Simulation summary

Ba2Fe2OSe2F2 (space group I4/mmm); r2SCAN; hole mass (in the ab plane) 4.4 m_e
Bi2SbS4Cl (space group C2/m); r2SCAN+rVV10; hole mass (at 14° from c) 0.23 m_e; hole mass (along b) 0.28 m_e; hole mass (at 14° from the normal to the bc plane) 0.39 m_e
PbGa2Cl2F6 (space group P-3m1); r2SCAN+rVV10; hole mass (in the ab plane) 40 m_e; hole mass (along c) 28 m_e
KAg5F6 (space group C2/m); r2SCAN; hole mass (at 2° from [10−1]) 1.1 m_e; hole mass (at 6° from [101]) 11 m_e; hole mass (along b) 19 m_e
6H-perovskite Ba₃LaRu₂O₉; r2SCAN; hole mass (in the ab plane) 7.8 m_e; hole mass (along c) 13 m_e
Pb₄Sn₃WO₁₃ (space group R3m); r2SCAN; hole mass (in the ab plane) 1.9 m_e
Li3YPu2Te6 (space group C2/m); r2SCAN+rVV10; hole mass (at 3° from a) 0.38 m_e; hole mass (along b) 0.82 m_e; hole mass (at 3° from the normal to the ab plane) 2.4 m_e
In₂VO₅ (space group Pna2₁); r2SCAN+U; hole mass (along c) 3.5 m_e; hole mass (along a) 4.3 m_e; hole mass (along b) 23 m_e